When C15 V2Zr [#227] (+2.4% (001) biaxial strain) is calculated with LDA, the electronic DOS in a window of about ±0.2 eV centered on the Fermi energy is 1.766 states/eV per atom, the E_strained − E_unstrained is 6.936 meV per atom and the average in-plane stress (tensile positive) is 2.764 GPa.
When NaBiS2 [P4/mmm] (at 2 GPa) is calculated with SevenNet-l3i5 (machine-learned potential), the average volume per atom is 22.5 Å³/atom.
We ran PBEsol on CuAu-ordered Al0.5In0.5As [#115] (+1.6% axial strain in the [110] direction) and found that its lattice constant a is 4.180 Å, its c is 5.841 Å, its crystal density is 4.746 g/cm3, its average nearest-neighbour interatomic distance is 2.517 Å, its distance from indium to the closest atom in its first coordination shell is 2.621 Å and its longest In bond length in the first coordination shell is 2.621 Å.
When ordered Ba0.5Sr0.5TiO3 [#8] (applied [100]–[010] shear of +3%) is calculated with r2SCAN (remark: doubtful), the reciprocal of the direction-averaged inverse hole effective mass is 1.232 m₀.